Computed values

crystal, symmetry, case, functional, remark, result
Al2O3 on GaN(0001), -, added F atom (bonded to 2 Ga at 1.94 to 2.04 Å with an angle of 123°; 1.8 Å into the GaN from the interface at the Ga face (0001) of GaN) at an N vacancy with added 2 F (charge +1; 1.1 Å into the GaN from the interface at the Ga face (0001) of GaN) in a stack, PBEsol ΔSCF on HSE06 geometries, atoms' shifts narrowly missed their lab check; one small model of the interface; the glass has partly ordered; includes a wider rearrangement of the stack, F 1s BE referenced to the GaN VBM (calibrated to a single experimental peak) 684.72 eV
gaseous AlCpCl, -, name: chloro(cyclopentadienyl)aluminium, binary-encounter-Bethe (BEB) theory on G0W0 levels//ωB97X-D3(BJ), this method missed its lab check, maximum total ionisation cross section by electron impact 18.5 Å²
"Si vacancy plus 2 H near the interface of SiO2 on Si(001), structural model 2", -, "located in Si, interface 1 at a distance of 2.7 Å", r2SCAN meta-GGA, one site in one model; includes a wider rearrangement of the stack; not checked against measurements, binding energy (positive if bound) relative to 2 separate atoms of interstitial H 7.0 Å into the Si (Fermi level at the VBM of Si) 3.53 eV; binding energy (positive if bound) relative to 2 separate atoms of interstitial H 7.0 Å into the Si (Fermi level at mid-gap of Si) 4.27 eV; binding energy (positive if bound) relative to 2 separate atoms of interstitial H 7.0 Å into the Si (Fermi level at the CBM of Si) 3.79 eV
MoH2Cp2 adsorbed on Mo(110) precovered with 6.8 O per nm², -, supercell area of 1.75 nm², r2SCAN+rVV10//rev-vdW-DF2, "the same calculation in rev-vdW-DF2 missed its lab check on clean surfaces; an adsorbate's ring lies on the surface, and has nearly left its metal", energy of adsorption (negative = exothermic) -4.38 eV
individual P atom on an uncovered TaC(100) substrate, -, -, r2SCAN+rVV10, -, closest C separation at the diffusion saddle point (lowest-barrier hop) 2.09 Å; height above the topmost atom of the clean surface at the saddle point of the lowest-barrier hop 1.54 Å; Bader charge at the transition state of the lowest-barrier hop -0.13 e; unsigned Hirshfeld spin moment of the adatom in the transition state for the easiest hop 0.00 μ_B
Ta2Si (tantalum silicide), "I4/mcm, No. 140", "unsupported Ø 0.84 nm nanowire with [110] axial orientation, made, modeled as a periodic Ta20Si10 cell of 30 atoms", r2SCAN meta-GGA, "not checked against measurements; partly reconstructed from the ideal cut; magnetic here, unlike the bulk, perhaps spuriously", energy per atom relative to the bulk crystal at 0 K 1.376 eV atom⁻¹; excess energy normalized by the nominal surface area at 0 K 2.88 J m⁻²
reaction Hf(cyclo[C(CH2)CHCHCHCH])(CH3O)(MeCp)(CH3)* → Hf(CH3O)(MeCp)(CH3)* + cyclo[C(CH2)CHCHCHCH]* on Hf/N-terminated HfN(100), -, -, harmonic transition-state theory on optB88-vdW//rev-vdW-DF2, "the same calculation in rev-vdW-DF2 missed its lab check on barriers; an adsorbate's ring lies on the surface, and has nearly left its metal; the saddle has no imaginary mode on a rigid slab", log10(kf/s⁻¹) at 200 °C 9.7; log10(kf/s⁻¹) at 300 °C 10.4; log10(kf/s⁻¹) at 400 °C 10.9
"C replacing O, plus added H, near the interface of an amorphous Al2O3 layer on amorphous InGa3Zn2O8", -, "z = 1.8 Å into amorphous InGa3Zn2O8, with z = 0 at interface 1", HSE06 hybrid DFT, one site in one model; includes a wider rearrangement of the stack; an unsure charge correction; its depth differs with its charge; the passivant doesn't stay bonded at the defect; not checked against measurements, "reaction energy of passivation with H2 as the atomic reservoir, EF at midgap of amorphous InGa3Zn2O8 (negative if exothermic) -1.13 eV"